Task: estimate the r2SCAN result for monoclinic LiYO2 (P21/c).
Answer: per-atom electron population of the occupied Y(4d) states 1.3, normalized first moment of the occupied Y 4d projected density of states about the VBM -1.91 eV, per-atom electron population of the occupied O(2p) states 5.1 and normalized first moment of the occupied O 2p projected density of states about the VBM -1.34 eV

Task: estimate the r2SCAN result for Bi4Ti3O12 (Aea2).
Answer: per-atom electron population of the occupied Bi(6s) states 1.8, normalized first moment of the occupied Bi 6s projected density of states about the VBM -8.20 eV, per-atom electron population of the occupied Bi(6p) states 1.3, normalized first moment of the occupied Bi 6p projected density of states about the VBM -3.57 eV, per-atom electron population of the occupied Ti(3d) states 2.0 and normalized first moment of the occupied Ti 3d projected density of states about the VBM -3.19 eV

Task: estimate the r2SCAN result for Ag8VS6 (Pmn21, no. 31).
Answer: per-atom electron population of the occupied Ag(4d) states 9.8, centre of gravity of the occupied Ag 4d states with respect to the Fermi energy -4.15 eV, per-atom electron population of the occupied V(3d) states 3.7, centre of gravity of the occupied V 3d states with respect to the Fermi energy -2.64 eV, per-atom electron population of the occupied S(3p) states 4.8 and centre of gravity of the occupied S 3p states with respect to the Fermi energy -3.63 eV

Task: estimate the r2SCAN result for Zn2Ge3O8 (C2/m).
Answer: per-atom electron population of the occupied O(2p) states 5.1 and normalized first moment of the occupied O 2p projected density of states about the VBM -3.11 eV

Task: estimate the r2SCAN result for Y2Zn2Te (P-6m2, no. 187).
Answer: per-atom electron population of the occupied Te(5p) states 4.6 and centre of gravity of the occupied Te 5p states with respect to the Fermi energy -3.70 eV

Q: What does r2SCAN give for La3Pt2Ga4 (C2/m)?
A: The per-atom electron population of the occupied La(5d) states is 2.0, the centre of gravity of the occupied La 5d states with respect to the Fermi energy is -2.27 eV, the per-atom electron population of the occupied La(4f) states is 0.2, the centre of gravity of the occupied La 4f states with respect to the Fermi energy is -1.63 eV, the per-atom electron population of the occupied Pt(5d) states is 8.9 and the centre of gravity of the occupied Pt 5d states with respect to the Fermi energy is -3.52 eV.

Task: estimate the r2SCAN result for Pd8Ga2Al (Immm, no. 71).
Answer: per-atom electron population of the occupied Al(3p) states 1.9 and centre of gravity of the occupied Al 3p states with respect to the Fermi energy -3.94 eV

Task: estimate the r2SCAN result for BaSrSi4O4N4 (P1, no. 1).
Answer: per-atom electron population of the occupied Ba(5p) states 5.9, normalized first moment of the occupied Ba 5p projected density of states about the VBM -11.05 eV, per-atom electron population of the occupied Si(3p) states 1.1, normalized first moment of the occupied Si 3p projected density of states about the VBM -4.50 eV, per-atom electron population of the occupied O(2p) states 5.2 and normalized first moment of the occupied O 2p projected density of states about the VBM -2.37 eV

Task: estimate the r2SCAN result for Sc11Cu4Al9 (Cmmm, no. 65).
Answer: per-atom electron population of the occupied Sc(3d) states 1.9, centre of gravity of the occupied Sc 3d states with respect to the Fermi energy -1.82 eV, per-atom electron population of the occupied Cu(3d) states 9.6, centre of gravity of the occupied Cu 3d states with respect to the Fermi energy -3.80 eV, per-atom electron population of the occupied Al(3p) states 2.5 and centre of gravity of the occupied Al 3p states with respect to the Fermi energy -2.52 eV

Task: estimate the r2SCAN result for SrMgZn2Ga (Imm2, no. 44).
Answer: per-atom electron population of the occupied Zn(3d) states 10, centre of gravity of the occupied Zn 3d states with respect to the Fermi energy -7.24 eV, per-atom electron population of the occupied Ga(4s) states 1.7, centre of gravity of the occupied Ga 4s states with respect to the Fermi energy -6.09 eV, per-atom electron population of the occupied Ga(4p) states 3.5 and centre of gravity of the occupied Ga 4p states with respect to the Fermi energy -1.81 eV

Q: What does r2SCAN give for CsGaHP3O10 (P2/c, no. 13)?
A: The per-atom electron population of the occupied H(1s) states is 0.4, the normalized first moment of the occupied H 1s projected density of states about the VBM is -7.74 eV, the per-atom electron population of the occupied P(3p) states is 1.1, the normalized first moment of the occupied P 3p projected density of states about the VBM is -5.44 eV, the per-atom electron population of the occupied O(2p) states is 5.0 and the normalized first moment of the occupied O 2p projected density of states about the VBM is -2.79 eV.

Task: estimate the r2SCAN result for K3MnCrO8 (R3m, no. 160).
Answer: per-atom electron population of the occupied O(2p) states 4.7 and normalized first moment of the occupied O 2p projected density of states about the VBM -2.42 eV

Q: What does r2SCAN+rVV10 give for In3PaSn2Te6 (C2/m, no. 12)?
A: The per-atom electron population of the occupied Sn(5s) states is 1.9, the normalized first moment of the occupied Sn 5s projected density of states about the VBM is -6.14 eV, the per-atom electron population of the occupied Sn(5p) states is 1.9, the per-atom electron population of the occupied Te(5s) states is 1.7, the normalized first moment of the occupied Te 5s projected density of states about the VBM is -11.28 eV and the per-atom electron population of the occupied Te(5p) states is 4.2.

Task: estimate the r2SCAN result for IrPdCuSn (F-43m).
Answer: per-atom electron population of the occupied Ir(5d) states 8.3, centre of gravity of the occupied Ir 5d states with respect to the Fermi energy -2.79 eV, per-atom electron population of the occupied Pd(4d) states 9.4, centre of gravity of the occupied Pd 4d states with respect to the Fermi energy -3.59 eV, per-atom electron population of the occupied Cu(3d) states 9.8 and centre of gravity of the occupied Cu 3d states with respect to the Fermi energy -2.67 eV

Task: estimate the r2SCAN+rVV10 result for C17H14ClNO5 (P-1, no. 2).
Answer: per-atom electron population of the occupied C(2p) states 2.6, normalized first moment of the occupied C 2p projected density of states about the VBM -4.96 eV, per-atom electron population of the occupied H(1s) states 0.7, normalized first moment of the occupied H 1s projected density of states about the VBM -5.71 eV, per-atom electron population of the occupied O(2p) states 4.5 and normalized first moment of the occupied O 2p projected density of states about the VBM -3.97 eV

Task: estimate the r2SCAN+rVV10 result for LiHgSeI (Pmma, no. 51).
Answer: per-atom electron population of the occupied Hg(5d) states 9.9, normalized first moment of the occupied Hg 5d projected density of states about the VBM -5.92 eV, per-atom electron population of the occupied Se(4p) states 4.9, normalized first moment of the occupied Se 4p projected density of states about the VBM -1.69 eV, per-atom electron population of the occupied I(5p) states 5.7 and normalized first moment of the occupied I 5p projected density of states about the VBM -0.99 eV

Task: estimate the r2SCAN+U result for Mn3Fe2O8 (Pmn21, no. 31).
Answer: per-atom electron population of the occupied Mn(3d) states 4.9, normalized first moment of the occupied Mn 3d projected density of states about the VBM -4.82 eV, per-atom electron population of the occupied Fe(3d) states 5.7, normalized first moment of the occupied Fe 3d projected density of states about the VBM -6.43 eV, per-atom electron population of the occupied O(2p) states 5.1 and normalized first moment of the occupied O 2p projected density of states about the VBM -4.46 eV

Task: estimate the r2SCAN+rVV10 result for C17H12N2 (P-1).
Answer: per-atom electron population of the occupied C(2p) states 2.8, normalized first moment of the occupied C 2p projected density of states about the VBM -4.59 eV, per-atom electron population of the occupied H(1s) states 0.7, normalized first moment of the occupied H 1s projected density of states about the VBM -5.16 eV, per-atom electron population of the occupied N(2p) states 3.5 and normalized first moment of the occupied N 2p projected density of states about the VBM -3.46 eV

Q: What does r2SCAN+rVV10 give for NbVSe5 (P21/m, no. 11)?
A: The per-atom electron population of the occupied Nb(4d) states is 4.0, the per-atom electron population of the occupied V(3d) states is 3.8, the centre of gravity of the occupied V 3d states with respect to the Fermi energy is -2.14 eV, the per-atom electron population of the occupied Se(4p) states is 4.3 and the centre of gravity of the occupied Se 4p states with respect to the Fermi energy is -3.60 eV.

Q: What does r2SCAN+rVV10 give for CuC8H16S4I (I4)?
A: The per-atom electron population of the occupied I(5p) states is 5.6 and the normalized first moment of the occupied I 5p projected density of states about the VBM is -2.09 eV.

Q: What does r2SCAN give for CaZrTeO6 (P-31c, no. 163)?
A: The per-atom electron population of the occupied O(2p) states is 5.0 and the normalized first moment of the occupied O 2p projected density of states about the VBM is -1.81 eV.

Q: What does r2SCAN+rVV10 give for Sr4Sn2Bi5 (P2/m, no. 10)?
A: The per-atom electron population of the occupied Bi(6p) states is 3.8 and the centre of gravity of the occupied Bi 6p states with respect to the Fermi energy is -2.25 eV.

Q: What does r2SCAN give for Zr2ZnIn5 (Pbam, no. 55)?
A: The per-atom electron population of the occupied In(5p) states is 2.2 and the centre of gravity of the occupied In 5p states with respect to the Fermi energy is -3.91 eV.

Task: estimate the r2SCAN result for K2LiPdF6 (I4/mmm, no. 139).
Answer: per-atom electron population of the occupied K(3p) states 6.0, normalized first moment of the occupied K 3p projected density of states about the VBM -11.58 eV, per-atom electron population of the occupied Pd(4d) states 7.9, normalized first moment of the occupied Pd 4d projected density of states about the VBM -3.22 eV, per-atom electron population of the occupied F(2p) states 5.7 and normalized first moment of the occupied F 2p projected density of states about the VBM -3.66 eV